Computed values

At the one-shot HSE06 on r2SCAN+rVV10 orbitals and geometries level, an unsupported (0001) film of hexagonal (P-3m1) La2O3, 6 cation layers thick (indexed on a 3.9 × 3.9 × 6.1 Å cell, 2×2 cell, bare, doped with 1 Hf for La and 1 N for O per 53 Å² cell, dopants in the outermost cation layer) (remark: the same calculation in r2SCAN+rVV10 missed its lab check; includes a lasting rearrangement of the host) shows a segregation energy from the film's middle (negative if favorable) of -1.135 eV per Hf.